First-principles data

[r²SCAN+U and HSE06] barium strontium manganese oxide (Ba4SrMn2O9) (P321): centre of the most intense infrared absorption band = 509 cm^-1, IR intensity of the most intense mode = 2480 km/mol, combined IR intensity of all vibrational modes = 11844 km/mol, highest LO frequency of the IR-active modes = 622 cm^-1
[r2SCAN] UAl2 (Fd-3m): position of the strongest Raman peak = 59 cm^-1